Calculated properties

Q: What does HSEsol give for Cs2MoF6 [P-3m1]?
A: The calculated maximum bandgap in the neighbourhood of the Fermi energy is 4.092 eV, the calculated HOMO-LUMO energy gap ΔEHL is 2.118 eV and the largest single-site spin moment (m_max) is 1.278 Bohr magnetons.

Task: estimate the HSE06 result for S_{O} (site 2 of 3) in monoclinic NaGeSbO₅ [C2/c] (1 in 20).
Answer: calculated maximum bandgap in the neighbourhood of the Fermi energy 3.167 eV and calculated HOMO-LUMO energy gap ΔEHL 3.167 eV

Q: What does AM05 give for TiGa2F8 [C2/m]?
A: The calculated maximum bandgap in the neighbourhood of the Fermi energy is 2.047 eV and the calculated HOMO-LUMO energy gap ΔEHL is 2.047 eV.

Q: What does HSE06 give for Cd_{Pd} (site 2 of 3) in vysotskite (palladium sulfide) [P4₂/m] (1 in 16)?
A: The calculated maximum bandgap in the neighbourhood of the Fermi energy is 0.850 eV and the calculated HOMO-LUMO energy gap ΔEHL is 0.850 eV.
In experiments on PdS (P42/m), the band gap is 1.6 eV (approximate, n-type).

Q: What does CAM-B3LYP give for rhombohedral TlBa₂KI₆ [R3]?
A: The calculated maximum bandgap in the neighbourhood of the Fermi energy is 7.573 eV and the calculated HOMO-LUMO energy gap ΔEHL is 7.573 eV.

Q: What does LDA give for triclinic AlIn₅P₃As₃ [P1]?
A: The calculated maximum bandgap in the neighbourhood of the Fermi energy is 0.351 eV and the calculated HOMO-LUMO energy gap ΔEHL is 0.351 eV.

Task: estimate the rVV10 result for neutral V_{Sn} (next to 5 S and 1 Se) in monoclinic ordered SnPtS₂.₅Se₁.₅ [Pm] (24-atom cell).
Answer: calculated maximum bandgap in the neighbourhood of the Fermi energy 0.258 eV and calculated HOMO-LUMO energy gap ΔEHL 0.000 eV

Task: estimate the HSE06+D3(BJ) result for Hg substituting for Ga (site 1 of 3) in InGa3Te3Se [P3m1] (1 in 12).
Answer: calculated maximum bandgap in the neighbourhood of the Fermi energy 0.675 eV and calculated HOMO-LUMO energy gap ΔEHL 0.000 eV

Q: What does TPSS give for Pd_{Si} in cubic indium disilicate [Fd3̄m] (1 in 8)?
A: The calculated maximum bandgap in the neighbourhood of the Fermi energy is 2.214 eV and the calculated HOMO-LUMO energy gap ΔEHL is 2.214 eV.

Task: estimate the HSE06 result for Sb_{Te} (site 1 of 3) in monoclinic Cd₇S₃SeTe₃ [Cm] (1 in 9) (remark: doubtful).
Answer: calculated maximum bandgap in the neighbourhood of the Fermi energy 0.275 eV

Task: estimate the HSE06 result for rhombohedral ordered Ga₀.₆₂₅Al₀.₃₇₅N [R3m].
Answer: calculated maximum bandgap in the neighbourhood of the Fermi energy 3.474 eV and calculated HOMO-LUMO energy gap ΔEHL 3.474 eV

Q: What does r²SCAN give for Pb substituting for Ba in Ba2Sc2O5 [Pbam] (1 in 8)?
A: The calculated maximum bandgap in the neighbourhood of the Fermi energy is 3.042 eV and the calculated HOMO-LUMO energy gap ΔEHL is 3.042 eV.

Q: What does GW (G0W0@r²SCAN) give for delafossite YCuO2 [R-3m]?
A: The calculated maximum bandgap in the neighbourhood of the Fermi energy is 3.655 eV and the calculated HOMO-LUMO energy gap ΔEHL is 3.655 eV.
As measured, YCuO2 (phase not stated) has an optical gap of 3.5 eV.

Task: estimate the HSE06+D3(BJ) result for neutral Iᵢ in orthorhombic TiBr₂I [Amm2] (32-atom cell).
Answer: calculated maximum bandgap in the neighbourhood of the Fermi energy 1.067 eV and calculated HOMO-LUMO energy gap ΔEHL 0.000 eV

Task: estimate the HSE06 result for a neutral Sc vacancy (site 3 of 3) in Y2Sc3InN6 [C2] (36-atom cell).
Answer: calculated maximum bandgap in the neighbourhood of the Fermi energy 2.100 eV and calculated HOMO-LUMO energy gap ΔEHL 0.000 eV

Q: What does HSE06 give for As_{Te} (next to 3 Sc) in trigonal Sc₂GeSb₂Te₇ [P3̄m1] (1 in 21)?
A: The calculated maximum bandgap in the neighbourhood of the Fermi energy is 0.681 eV and the calculated HOMO-LUMO energy gap ΔEHL is 0.000 eV.

Task: estimate the HSE06 result for monoclinic ordered Mg₀.₂₅Zn₀.₇₅S₀.₂₅Te₀.₇₅ [Pm].
Answer: calculated maximum bandgap in the neighbourhood of the Fermi energy 1.520 eV and calculated HOMO-LUMO energy gap ΔEHL 1.520 eV

Q: What does HSE06 give for Al_{Cd} (next to 4 S) in rhombohedral ordered Cd₀.₄Zn₀.₆S₀.₆Se₀.₄ [R3m] (12.5% Al)?
A: The calculated maximum bandgap in the neighbourhood of the Fermi energy is 1.548 eV and the calculated HOMO-LUMO energy gap ΔEHL is 0.000 eV.

Task: estimate the HSE06 result for monoclinic ordered Sn₀.₅Ge₀.₂₅Si₀.₂₅O₂ [P2/m].
Answer: calculated maximum bandgap in the neighbourhood of the Fermi energy 3.355 eV and calculated HOMO-LUMO energy gap ΔEHL 3.355 eV

Q: What does HSEsol give for neutral P_{In} (next to 2 As and 2 P) in orthorhombic Ga₃In₃P₄As₂ [Pmm2] (24-atom cell)?
A: The calculated maximum bandgap in the neighbourhood of the Fermi energy is 0.707 eV and the calculated HOMO-LUMO energy gap ΔEHL is 0.707 eV.

Q: What does LDA give for ramsdellite titanium dioxide [Pnma]?
A: The calculated maximum bandgap in the neighbourhood of the Fermi energy is 2.474 eV and the calculated HOMO-LUMO energy gap ΔEHL is 2.474 eV.
Measurements on TiO2 (phase not stated) find a band gap of 3.0 eV (298 K).

Q: What does HSE06 give for neutral Hᵢ in orthorhombic Pt₃Rb₂S₄ [Fmmm] (36-atom cell) (remark: doubtful)?
A: The calculated maximum bandgap in the neighbourhood of the Fermi energy is 1.125 eV.

Q: What does HISS give for neutral P_{Al} (next to 1 As and 3 P) in monoclinic Al₃Ga₃P₅As [P2] (24-atom cell) (remark: doubtful)?
A: The calculated maximum bandgap in the neighbourhood of the Fermi energy is 1.064 eV and the M_tot per cell is 0.000 Bohr magnetons.

Q: What does DD-r²SCANH give for monoclinic rhenium triiodide [P2₁/m]?
A: The calculated maximum bandgap in the neighbourhood of the Fermi energy is 1.545 eV and the calculated HOMO-LUMO energy gap ΔEHL is 1.545 eV.

Task: estimate the HSE06 result for Zn substituting for Au (4-fold site) in FrAuCl3 [I4/mmm] (1 in 8).
Answer: calculated maximum bandgap in the neighbourhood of the Fermi energy 1.735 eV, calculated HOMO-LUMO energy gap ΔEHL 0.000 eV and largest single-site spin moment (m_max) 0.197 Bohr magnetons

Task: estimate the HSE06 result for Pb substituting for Sn in Cu2CdSnS2Se2 [C2] (1 in 4) (remark: doubtful).
Answer: calculated maximum bandgap in the neighbourhood of the Fermi energy 0.688 eV

Task: estimate the HSE06+D3(BJ) result for monoclinic ordered GaTe₀.₁₂₅Se₀.₆₂₅S₀.₂₅ [Pm].
Answer: calculated maximum bandgap in the neighbourhood of the Fermi energy 1.825 eV and calculated HOMO-LUMO energy gap ΔEHL 1.825 eV

Task: estimate the HSE06 result for Pt_{Zn} (site 2 of 3) in monoclinic Mo₂Zn₃O₉ [P2₁/m] (1 in 6).
Answer: calculated maximum bandgap in the neighbourhood of the Fermi energy 3.200 eV and calculated HOMO-LUMO energy gap ΔEHL 3.200 eV

Q: What does DD-r²SCANH give for neutral V_{O} (site 3 of 8) in monoclinic BiTeO₄ [Cc] (24-atom cell)?
A: The calculated maximum bandgap in the neighbourhood of the Fermi energy is 3.676 eV and the calculated HOMO-LUMO energy gap ΔEHL is 3.676 eV.

Task: estimate the TM result for a neutral Mg vacancy in MgCd3O4 [Cmmm] (32-atom cell) (remark: doubtful: the moment doesn't fit the electron count, so bands are partly filled on this k-mesh).
Answer: calculated maximum bandgap in the neighbourhood of the Fermi energy 0.269 eV and calculated HOMO-LUMO energy gap ΔEHL 0.000 eV

Task: estimate the HSE06 result for neutral Cdᵢ in monoclinic Cd₂Cs₂SPo₂ [C2/m] (28-atom cell).
Answer: calculated maximum bandgap in the neighbourhood of the Fermi energy 0.884 eV and calculated HOMO-LUMO energy gap ΔEHL 0.884 eV

Task: estimate the DD-r²SCANH result for neutral V_{Mg} (site 1 of 3) in monoclinic Zn₂CdMg₃Se₆ [Cm] (36-atom cell).
Answer: calculated maximum bandgap in the neighbourhood of the Fermi energy 2.217 eV, M_tot per cell 2 Bohr magnetons and largest single-site spin moment (m_max) 0.367 Bohr magnetons